First-principles data

| compound | symmetry | method | remark | result |
|---|---|---|---|---|
| CaPdH$_6$ | No. 166 | PBEsol+SOC | - | m$_h$* (harmonic average over directions) 0.308 m_e; G$_{VRH}$ 29.24 GPa; VRH-averaged elastic modulus E 71.74 GPa; stiffness matrix element C11 89.55 GPa; stiffness matrix element C12 23.01 GPa |
| Ba$_3$PdO$_4$ | No. 139 | r2SCAN+rVV10 | doubtful | m$_h$* (harmonic average over directions) 1.962 m_e |
| SnGeSi$_4$ | No. 8 | r2SCAN | - | m$_h$* (harmonic average over directions) 0.171 m_e |
| SrBaSeTe | No. 160 | r2SCAN | - | m$_h$* (harmonic average over directions) 0.478 m_e |
| Mg$_2$Au$_4$Se$_3$S$_5$ | No. 1 | r2SCAN | doubtful | m$_h$* (harmonic average over directions) 1.253 m_e |
| Al$_2$B$_3$N$_4$P | No. 44 | LDA | doubtful | m$_h$* (harmonic average over directions) 0.387 m_e |
| TaNbAs$_2$O$_{10}$ | No. 38 | HSE06 | doubtful | m$_h$* (harmonic average over directions) 2.313 m_e |
| LuWN3 | P21/m | LDA | - | m$_h$* (harmonic average over directions) 0.680 m_e |
| ScPtP | No. 216 | TM | doubtful: the gap is so narrow that the bands may be inverted | m$_h$* (harmonic average over directions) 0.127 m_e |
| La2YScO6 | R3 | r2SCAN+D3(BJ) | - | m$_h$* (harmonic average over directions) 1.538 m_e; Γ-point frequency of the computational cell's topmost phonon branch 584.0 cm^-1 |
| CaSb$_2$HfO$_6$ | No. 146 | PBEsol | - | m$_h$* (harmonic average over directions) 4.647 m_e |
| MgTl$_2$ZnF$_6$ | No. 225 | r2SCAN | doubtful | m$_h$* (harmonic average over directions) 1.724 m_e |